DFT results

wurtzite gallium nitride in P63mc, lithium interstitial, charge state +1
functional: DFT-r2SCAN
remark: such values missed their lab check
ΔE_B(N 1s) relative to the perfect crystal (initial state, mean of 3 atoms 1.9 Å from the defect centre): 0.62 eV
ΔE_B(N 1s) relative to the perfect crystal (initial state, mean of 3 atoms 2.6 Å from the defect centre): 0.54 eV
ΔE_B(N 1s) relative to the perfect crystal (initial state, mean of 3 atoms 3.8 Å from the defect centre): 0.37 eV

β-silicon nitride in P63/m, phosphorus on the silicon site paired with phosphorus on the silicon site, charge state -2
functional: DFT-r2SCAN
remark: such values missed their lab check
N 1s XPS binding energy shift from the pristine host (initial-state approximation, one atom 1.6 Å away from the defect center): -2.03 eV
N 1s XPS binding energy shift from the pristine host (initial-state approximation, one atom 1.7 Å away from the defect center): -1.12 eV
N 1s XPS binding energy shift from the pristine host (initial-state approximation, one atom 2.1 Å away from the defect center): -3.33 eV
N 1s XPS binding energy shift from the pristine host (initial-state approximation, one atom 2.2 Å away from the defect center): -1.49 eV
N 1s XPS binding energy shift from the pristine host (initial-state approximation, one atom 2.7 Å away from the defect center): -0.24 eV
Si 2p XPS binding energy shift from the pristine host (initial-state approximation, one atom 2.7 Å away from the defect center): -1.08 eV

wurtzite AlN in P63mc, P on N's site, charge 0
functional: DFT-r2SCAN
remark: such values missed their lab check
N 1s BE(defective) − BE(pristine), initial state only, 3-atom mean for the lower-valued of 2 kinds of site at 3.2 Å from the defect centre: -0.12 eV
initial-state N 1s core-level binding energy shift relative to the pristine crystal, averaged over 7 atoms at 3.2 Å from the defect center (higher value of 2 inequivalent site types at that distance): -0.02 eV
N 1s XPS binding energy shift from the pristine host (initial-state approximation, one atom 4.9 Å away from the defect center): 0.23 eV

c-boron nitride, nitrogen vacancy defect paired with oxygen on the nitrogen site, charge state 0
functional: DFT-r2SCAN
remark: such values missed their lab check
ΔE_B(N 1s) relative to the perfect crystal (initial state, mean of 3 atoms 2.4 Å from the defect centre): 0.10 eV
N 1s BE(defective) − BE(pristine), initial state only, 4-atom mean for the lower-valued of 2 kinds of site at 2.5 Å from the defect centre: 0.15 eV
initial-state N 1s core-level binding energy shift relative to the pristine crystal, averaged over 2 atoms at 2.5 Å from the defect center (higher value of 2 inequivalent site types at that distance): 0.28 eV
ΔE_B(N 1s) relative to the perfect crystal (initial state, mean of 2 atoms 2.7 Å from the defect centre): -0.13 eV
ΔE_B(N 1s) relative to the perfect crystal (initial state, mean of 2 atoms 4.7 Å from the defect centre): -0.48 eV